* BaPd2PSb [P4mm, no. 99], biaxial ε_∥ = -1%, (001) plane: PBE lattice strain Δd/d_0 of the (001) planes 1.125 %
* YSc2N3 [I4/mmm, no. 139], biaxial ε_∥ = +1.6%, (001) plane: r2SCAN lattice strain Δd/d_0 of the (001) planes -0.786 %
* MnFe2Ni9 [P4/mmm, no. 123], biaxial ε_∥ = +2.25%, (001) plane: PBEsol lattice strain Δd/d_0 of the (001) planes -2.589 %
* RuAl2 [I4/mmm], +1% biaxial strain in the (001) plane: PBEsol lattice strain Δd/d_0 of the (001) planes -0.771 %
* Fe3Pt2Co3 [P-4m2, no. 115], biaxial ε_∥ = +1%, (001) plane: PBE lattice strain Δd/d_0 of the (001) planes -1.221 %
* In2GaP3 [I-4m2, no. 119], biaxial ε_∥ = -1%, (001) plane: PBEsol lattice strain Δd/d_0 of the (001) planes 1.028 %
* GeSiN2O [Cm], -1.2% biaxial strain in the (001) plane: PBEsol lattice strain Δd/d_0 of the (001) planes 0.660 %
* GeTiO4 [P-421m], -1.6% biaxial strain in the (001) plane: PBE lattice strain Δd/d_0 of the (001) planes 1.143 %
* CoNi4Si10 [I4/m, no. 87], biaxial ε_∥ = -1%, (001) plane: r2SCAN lattice strain Δd/d_0 of the (001) planes 1.221 %
* HfO2 [P42/nmc], -1% biaxial strain in the (001) plane: PBEsol lattice strain Δd/d_0 of the (001) planes 0.450 %
* Ga3AsSb2 [I-4m2, no. 119], biaxial ε_∥ = +4.5%, (001) plane: LDA lattice strain Δd/d_0 of the (001) planes -4.536 %
* chalcopyrite AgGaS2 [I-42d], +2% biaxial strain in the (001) plane: LDA lattice strain Δd/d_0 of the (001) planes -3.021 %
* RuCoPd2Si8 [P4mm], +3% biaxial strain in the (001) plane: PBEsol lattice strain Δd/d_0 of the (001) planes -4.512 %
* Cs2Pb2Cl3Br3 [P-4m2, no. 115], biaxial ε_∥ = +2%, (001) plane: PBEsol lattice strain Δd/d_0 of the (001) planes -0.506 %
* Ba2NbSnO6 [P4/mmm, no. 123], biaxial ε_∥ = +0.75%, (001) plane: PBE lattice strain Δd/d_0 of the (001) planes -0.478 %
* YPbPS [P4/mmm, no. 123], biaxial ε_∥ = -1.2%, (001) plane: PBE lattice strain Δd/d_0 of the (001) planes 0.315 %
* YSiGeNbS8 [I-4m2, no. 119], biaxial ε_∥ = -3%, (001) plane: LDA lattice strain Δd/d_0 of the (001) planes 1.672 %
* bismuth ferrite [P4mm, no. 99], biaxial ε_∥ = +0.8%, (001) plane: rev-vdW-DF2 lattice strain Δd/d_0 of the (001) planes -1.035 %
* KCoO2 [I-4, no. 82], biaxial ε_∥ = -0.75%, (001) plane: PBE lattice strain Δd/d_0 of the (001) planes 1.460 %
* NiCuAl2 [P4/mmm, no. 123], biaxial ε_∥ = -1%, (001) plane: PBE lattice strain Δd/d_0 of the (001) planes 1.384 %
* ScGaAl2N4 [P-42m, no. 111], biaxial ε_∥ = -1.6%, (001) plane: PBEsol lattice strain Δd/d_0 of the (001) planes 1.901 %
* niobium phosphide [I41md, no. 109], biaxial ε_∥ = -2%, (001) plane: PBEsol lattice strain Δd/d_0 of the (001) planes 2.131 %
* Sc2TaVO8 [I-4, no. 82], biaxial ε_∥ = -3%, (001) plane: r2SCAN lattice strain Δd/d_0 of the (001) planes 2.528 %
* WGeSi [I4mm, no. 107], biaxial ε_∥ = +1.5%, (001) plane: PBE lattice strain Δd/d_0 of the (001) planes -0.606 %
* TiNbRu2 [P4/mmm, no. 123], biaxial ε_∥ = +2%, (001) plane: PBEsol lattice strain Δd/d_0 of the (001) planes -2.199 %
* Ba2TiSnO6 [P4/mmm, no. 123], biaxial ε_∥ = -0.75%, (001) plane: PBEsol lattice strain Δd/d_0 of the (001) planes 0.513 %
* Mg3F2Br4 [I4/mmm, no. 139], biaxial ε_∥ = -1.2%, (001) plane: PBEsol lattice strain Δd/d_0 of the (001) planes 0.189 %
* ScGaP2O8 [P-4, no. 81], biaxial ε_∥ = -1%, (001) plane: PBEsol lattice strain Δd/d_0 of the (001) planes 0.627 %
* CrCoAs [P4/nmm, no. 129], biaxial ε_∥ = +3%, (001) plane: LDA lattice strain Δd/d_0 of the (001) planes -1.888 %
* rutile-type nickel fluoride, biaxial ε_∥ = +0.8%, (001) plane: r2SCAN lattice strain Δd/d_0 of the (001) planes -0.705 %
* Fe5B2P [I4/mcm], +1.5% biaxial strain in the (001) plane: PBEsol lattice strain Δd/d_0 of the (001) planes -1.699 %
* Ca6SnGeO2 [P4/mmm, no. 123], biaxial ε_∥ = +1.2%, (001) plane: PBEsol lattice strain Δd/d_0 of the (001) planes -0.526 %